Computed values

Crystal & Space group & Functional & Result \\
\hline
BaPtCuIn5 & Imm2 & r2SCAN & nearest neighbours (Cu–In) 2.56 Å; nearest neighbours (Pt–In) 2.64 Å; nearest neighbours (Ba–Cu) 3.58 Å \\
tetragonal Ru$_2$GaB$_2$ & I4/mmm, tetragonal & r2SCAN & nearest neighbours (B–B) 2.06 Å; nearest neighbours (Ru–B) 2.17 Å; nearest neighbours (Ru–Ga) 2.59 Å \\
monoclinic Ce$_5$SmN$_6$ & C2/m, monoclinic & r2SCAN & nearest neighbours (Ce–N) 2.52 Å; nearest neighbours (Sm–N) 2.55 Å \\
orthorhombic NiPt$_4$Ga & Cmmm, orthorhombic & r2SCAN & nearest neighbours (Ni–Pt) 2.62 Å; nearest neighbours (Pt–Ga) 2.62 Å \\
Nb6NiAs2 & P-62m & r2SCAN & nearest neighbours (Nb–Ni) 2.47 Å; nearest neighbours (Nb–As) 2.68 Å \\
orthorhombic Ge$_4$Te$_2$SeS & Fmm2, orthorhombic & r2SCAN+rVV10 & nearest neighbours (Ge–S) 2.44 Å; nearest neighbours (Ge–Se) 2.70 Å; nearest neighbours (Ge–Te) 2.76 Å \\
RbLi6(BO3)2F & Pnma, No. 62 & r2SCAN & nearest neighbours (B–O) 1.36 Å; nearest neighbours (Li–F) 1.79 Å; nearest neighbours (Li–O) 1.89 Å; nearest neighbours (Rb–F) 2.79 Å \\
rhombohedral Sr$_2$In$_{17}$ & R-3m, rhombohedral & r2SCAN & nearest neighbours (In–In) 2.85 Å; nearest neighbours (Sr–In) 3.54 Å \\
orthorhombic CsCoCl$_3$·2H$_2$O & Pcca, orthorhombic & r2SCAN+U & nearest neighbours (O–H) 0.98 Å; nearest neighbours (Co–O) 2.10 Å; nearest neighbours (H–Cl) 2.16 Å; nearest neighbours (Co–Cl) 2.46 Å; nearest neighbours (Cs–Cl) 3.47 Å \\
orthorhombic Na$_2$ZnGe & Cmcm, orthorhombic & r2SCAN & nearest neighbours (Zn–Ge) 2.40 Å; nearest neighbours (Na–Ge) 3.12 Å \\
C17H14ClIO2S & P-1 & r2SCAN+rVV10 & nearest neighbours (C–H) 1.08 Å; nearest neighbours (C–O) 1.37 Å; nearest neighbours (C–C) 1.38 Å; nearest neighbours (O–S) 1.50 Å; nearest neighbours (C–Cl) 1.73 Å; nearest neighbours (C–I) 2.10 Å \\
monoclinic Cs$_3$GeAsSe$_5$ & P2$_1$/c, monoclinic & r2SCAN+rVV10 & nearest neighbours (Ge–Se) 2.30 Å; nearest neighbours (As–Se) 2.31 Å; nearest neighbours (Cs–Se) 3.55 Å \\